DFT results

rhombohedral Co₄IrNi₂ (space group R3m, #160)
functional: PET-OMat-S (machine-learned potential)
volume: 11.6 Å³/atom